Computed values

Task: estimate the transition-state theory on r2SCAN+rVV10 result for bis(hexafluoroacetylacetonato)copper adsorbed on a full inhibitor layer of (dimethylamino)trimethylsilane (bound by SiMe3(NMe2) + H* → SiC3H9* + C2H7N; 2.8 per nm²) on amorphous SiO₂ with 4.1 OH per 100 Å² of surface (1.45 nm² cell) (remark: not checked against measurements; crowded by its periodic images; one patch of a glass that a learned potential made; the slab has a lower form; with estimated vibrations).
Answer: Arrhenius activation energy of molecular desorption (250 °C) 0.75 eV, log10 of the prefactor of molecular desorption in s⁻¹ (250 °C) 18.5, log10 of the rate constant of molecular desorption in s⁻¹ (150 °C) 9.5, log10 of the rate constant of molecular desorption in s⁻¹ (250 °C) 11.2 and log10 of the rate constant of molecular desorption in s⁻¹ (350 °C) 12.4

Task: estimate the transition-state theory on ωB97M-V//r2SCAN+rVV10 result for tetrakis(dimethylamido)hafnium adsorbed on a full inhibitor layer of benzotriazole (bound by benzotriazole + OH* → C6H4N3* + H2O; 4.2 per nm²) on amorphous HfO₂ with 6.7 OH per 100 Å² of surface (1.19 nm² cell) (remark: not checked against measurements; one patch of a glass that a learned potential made; with estimated vibrations).
Answer: Arrhenius activation energy of molecular desorption (250 °C) 0.87 eV, log10 of the rate constant of molecular desorption in s⁻¹ (150 °C) 8.7, log10 of the rate constant of molecular desorption in s⁻¹ (250 °C) 10.7 and log10 of the rate constant of molecular desorption in s⁻¹ (350 °C) 12.0

Q: What does transition-state theory on optB88-vdW//r2SCAN+rVV10 give for tricarbonyl(trimethylenemethane)ruthenium adsorbed on W(110) surface covered by half a monolayer of oxygen on triply coordinated sites in a (2×1) pattern (1.13 nm² cell) (remark: not checked against measurements; a bond of the adsorbed molecule is much longer than in the gas; a lower, reacted state exists)?
A: The Arrhenius activation energy of molecular desorption (250 °C) is 0.71 eV, the log10 of the rate constant of molecular desorption in s⁻¹ (150 °C) is 11.0 and the log10 of the rate constant of molecular desorption in s⁻¹ (250 °C) is 12.6.

Task: estimate the transition-state theory on rev-vdW-DF2//r2SCAN+rVV10 result for bis(cyclopentadienyl)cobalt adsorbed on a full inhibitor layer of (dimethylamino)trimethylsilane (bound by SiMe3(NMe2) → SiC5H14N* + ½ H2; 1.9 per nm²) on clean Ru(0001) surface (1.57 nm² cell) (remark: not checked against measurements; with estimated vibrations).
Answer: Arrhenius activation energy of molecular desorption (250 °C) 0.45 eV, log10 of the rate constant of molecular desorption in s⁻¹ (150 °C) 11.0, log10 of the rate constant of molecular desorption in s⁻¹ (250 °C) 12.1 and log10 of the rate constant of molecular desorption in s⁻¹ (350 °C) 12.8